Calculated properties

ordered LiMg0.5Zn0.5N [R3m] was studied in GGA-PBEsol (remark: without LO-TO splitting), where its highest optical phonon frequency at Γ equals 552 cm-1.